Computed values

Q: What does transition-state theory on HSE06-D3(BJ)//r2SCAN+rVV10 with a ωB97M-V cluster correction give for the etch step (*Ge)2(*GeI)GeI + H2O(g) → (*Ge)2(*GeI)Ge(OH) + HI(g) (H2O replacing I) on Ge(100)-2×1 with the dangling bond of every dimer atom saturated by one I (1.28 nm² supercell) (remark: r2SCAN+rVV10 missed its lab check on barriers)?
A: The log10(r/s⁻¹) for barrier crossing per vacant site from the gas at 1 Torr and 25 °C is -14.8, the log10(r/s⁻¹) for barrier crossing per vacant site from the gas at 1 Torr and 250 °C is -7.8, the log10(r/s⁻¹) for barrier crossing per vacant site from the gas at 1 Torr and 600 °C is -4.0, the log10 of the rate constant in s⁻¹ for passage from the adsorbed state through the TS at 25 °C is -9.0, the log10 of the rate constant in s⁻¹ for passage from the adsorbed state through the TS at 250 °C is -0.1 and the log10 of the rate constant in s⁻¹ for passage from the adsorbed state through the TS at 600 °C is 4.6.

Task: estimate the transition-state theory on r2SCAN+rVV10 result for the reaction O-SiH2I* + H2O2 → O-SiHI(OH)* + H2O (oxidant's insertion; following O-H* + SiH2I2 → O-SiH2I* + HI; the grafted Si is bonded to one O of the surface) on OH-terminated α-cristobalite SiO2(101) with 4.9 OH nm⁻² as single silanols (1.63 nm² surface cell) (remark: not checked against measurements; a lower path may exist; other bonds change too).
Answer: log10(r/s⁻¹) per free site from the gas at 1 Torr and 100 °C 3.5, log10(r/s⁻¹) per free site from the gas at 1 Torr and 200 °C 2.9, log10(r/s⁻¹) per free site from the gas at 1 Torr and 300 °C 2.6, log10(r/s⁻¹) per free site from the gas at 1 Torr and 400 °C 2.4, lg(k/s⁻¹) for passage over the barrier from the adsorbed state at 100 °C 5.7 and lg(k/s⁻¹) for passage over the barrier from the adsorbed state at 200 °C 7.0

Task: estimate the transition-state theory on HSE06-D3(BJ)//r2SCAN+rVV10 with a ωB97M-V cluster correction result for the etch step (*N)2(*NH)GeF + HCl(g) → (*N)2GeClF···*NH2 (HCl adding across the Ge-N back bond (to *NH); Ge in place of the reacting Si atom) on (0001) face of beta-Si3N4 carrying 6.0 NH2 and 6.0 NH groups per square nanometer (1.50 nm² supercell) (remark: r2SCAN+rVV10 missed its lab check on barriers; a higher saddle may lie on the way).
Answer: log10(r/s⁻¹) for barrier crossing per vacant site from the gas at 1 Torr and 250 °C -1.3 and log10(r/s⁻¹) for barrier crossing per vacant site from the gas at 1 Torr and 600 °C 0.3

Q: What does transition-state theory on r2SCAN+rVV10 give for the reaction GeH3SiH3(g) → GeH2SiH3* + H* (dissociative adsorption) at neighbouring atoms of two dimers in one row (bare Si and bare Si) on hydrogen-passivated (2×1) reconstruction of the silicon (001) surface, outside the reaction site (surface cell area 2.36 nm²) (remark: this method missed its lab check on barriers)?
A: The log10(rate/s⁻¹) per free site from the gas at 1 Torr, 400 °C is 3.7, the log10(rate/s⁻¹) per free site from the gas at 1 Torr, 600 °C is 3.2, the log10(rate/s⁻¹) per free site from the gas at 1 Torr, 800 °C is 2.9, the log10(rate/s⁻¹) per free site from the gas at 1 Torr, 1000 °C is 2.8, the common logarithm of the rate constant in s⁻¹ for the adsorbed reactant to cross the barrier at 400 °C is 12.1 and the common logarithm of the rate constant in s⁻¹ for the adsorbed reactant to cross the barrier at 600 °C is 12.1.